Formula, Space group, Functional, Density of states N(E) averaged over approximately E_F ± 0.4 eV [states/eV per atom]
Al2Ca3Tl4, C2/m, r2SCAN, 0.365
Ti6PdSn, Pm-3, OFR2, 1.198